DFT results

[HSE06 on r2SCAN+rVV10 geometries] 180° wall between polar domains on the (314̄0) plane of wurtzite LiI, kinked IDB*, kink spacing 3½ cells, migrating by kink motion, -3% biaxial strain perpendicular to the polar axis (remark: not checked against measurements; small changes of the gap are unreliable): calculated energy gap (of a single domain, on the supercell's k-mesh) = 5.39 eV, calculated energy gap (with the walls, on the supercell's k-mesh) = 5.39 eV, valence band maximum relative to that of a single domain = 0.01 eV, conduction band edge relative to a single domain's = 0.01 eV
[HSE06 on r2SCAN+rVV10 geometries] polar orthorhombic (Pca21) ZrO2 with Mg on 3.12% of the cation sites and compensating vacancies on 1.56% of the O sites, (111) film at -2% biaxial strain, one quasi-random Zr31MgO63 cell, uniform polarization reversal with oxygen crossing the cation planes, through Pbcm: calculated energy gap (at the transition state) = 4.95 eV
[HSE06 on r2SCAN+rVV10 geometries] Li+Zr co-substituted rocksalt GaN (cation-site fractions: 2.08% Li, 4.17% Zr), σ = 0, single SQS configuration, Ga₄₅Zr₂LiN₄₈ (remark: this method missed its lab check): calculated energy gap (counting any defect levels) = 1.84 eV
[r2SCAN+rVV10] yttrium and cerium co-doped monoclinic HfO₂ (P21/c) on 12.5% and 6.25% of cation sites respectively, with 3.12% of O sites vacant for charge compensation, σ = 0, single SQS configuration, Hf₂₆Y₄Ce₂O₆₂ (remark: not checked against measurements): calculated energy gap (counting any defect levels) = 2.13 eV